the Mn3Cr2V (110) surface (P4/mmm, no. 123) (9.9 Å film) was studied in HSE06, where its theoretical energy band gap equals 0.00 eV.
Within HSE06, the ZnCu6Au5 (001) surface (Immm, no. 71) (17.7 Å film) is found to have a theoretical energy band gap of 0.00 eV.
Within TM, the IrB3 (11-20) surface (P63/mmc, no. 194) (7.3 Å film) is found to have a theoretical energy band gap of 0.00 eV.
Within HSE06, BaMnF6 (R-3m) is found to have a theoretical energy band gap of 5.23 eV.